Within MACE-MPA-0 (machine-learned potential), the Ca-Mg-Sn compound CaMg₅Sn₆ (#12) (remark: doubtful) is found to have a bulk modulus B of 42 GPa.